Computed values

Task: estimate the ωB97M-V/SMD//B3LYP-D4 result for the intermediate in the aqueous cleavage of the Si-Si bond of Si(SiH3)2F-SiH3 (a cluster model of silicon) by HF with H3O⁺ (3 further explicit waters, etchant at 1 mol/L, its parts already together, associative path; at this point: adduct).
Answer: Si-Si Wiberg bond order (bond to the leaving group) 0.96, intrinsic atomic orbital charge on the central Si 0.55 e and intrinsic atomic orbital charge on the leaving Si 0.38 e

Q: What does rev-vdW-DF2 give for atomic H adsorbed on Mo(110) precovered with 1.1 PhMe per nm² (1.75 nm² surface supercell) (remark: this method missed its lab check on clean surfaces; the clean surface's cell may differ in width)?
A: The change in adsorption energy from the clean surface (positive if weaker) is -0.02 eV.

Task: estimate the r²SCAN result for a Ga atom (bonded to 5 O; to 4 O without the defect; 3.33 Å from the defect) at interstitial H (charge -1; as a hydroxyl; nearest metals Zn at 2.5 Å, Ga at 2.5 Å, Ga at 2.5 Å, Ga at 2.6 Å and Ga at 2.8 Å) in amorphous gallium zinc oxide with an atomic Ga:Zn ratio of 5:1 (remark: not checked against measurements; a learned potential made the glass; metals trap two of the electrons; includes a lasting rearrangement of the glass; without the cell's charged background, about 0.2 eV higher per unit of positive charge; with the core hole its sign may differ).
Answer: initial-state Ga 1s binding-energy shift (relative to its element's mean in the defect-free film) -0.26 eV and initial-state Ga 1s binding-energy shift (relative to the same atom without the defect) -0.14 eV

Q: What does HSE give for a Ge vacancy near the interface of HfO2/SiO2 on Si0.75Ge0.25(001) strained to Si (4.5 Å into the Si0.75Ge0.25 from interface 4, the lower (001) face of Si0.75Ge0.25 against SiO2, at a site bonded to 1 Ge + 3 Si) (remark: one site in one model; a nearby site is lower; a lower state of another sort isn't counted; not converged with the cell's size; this method missed its lab check)?
A: The transition level above valence band of Si0.75Ge0.25 (+1/0) is 0.12 eV, the transition level below conduction band of Si0.75Ge0.25 (+1/0) is 0.80 eV, the transition level above valence band of amorphous HfO2 (+1/0) is 3.61 eV, the transition level below conduction band of amorphous HfO2 (+1/0) is 1.95 eV, the transition level above valence band of amorphous SiO2 (+1/0) is 4.17 eV and the transition level below conduction band of amorphous SiO2 (+1/0) is 3.30 eV.

Q: What does ωB97M-V with measured sublimation enthalpies and rev-vdW-DF2's formation energy of the solid give for the reaction 2 Ni(iPr-dad)2(g) + SiHCl3(g) + 13 H2(g) → Ni2Si(s) + 16 C2H4(g) + 3 HCl(g) + 8 NH3(g) (iPr-dad: 1,4-diisopropyl-1,4-diazabutadiene) (remark: this method missed its lab check)?
A: The reaction enthalpy at 298 K is 4.57 eV.

Task: estimate the r2SCAN+rVV10 result for InMe3 adsorbed on Co(0001), with a full layer of H in fcc hollows (coverage 1.19 per nm², intact).
Answer: deformation energy of the surface 0.01 eV, deformation energy of the adsorbate 0.05 eV, interaction energy of the deformed adsorbate and surface -0.74 eV and nonlocal dispersion term of the adsorption energy -0.45 eV

Task: estimate the r2SCAN+rVV10//rev-vdW-DF2 result for MoO2 adsorbed on Si-terminated Mo3Si(110) precovered with 11.8 O per nm² (1.35 nm² cell) (remark: the same calculation in rev-vdW-DF2 missed its lab check on clean surfaces; the surface itself rearranges; the layer rearranges into a higher form than its reference, and a lower one may exist; the layer has a lower arrangement that the search missed).
Answer: adsorption energy (negative if bound) -5.75 eV and change in adsorption energy from the clean surface (positive if weaker) 0.19 eV

Task: estimate the HSE result for Fe at an interstitial site in rhombohedral perovskite AlLaO3 (remark: a lower state may be missing; this method missed its lab check on levels).
Answer: emission width at 300 K (hole capture at charge +1) 0.64 eV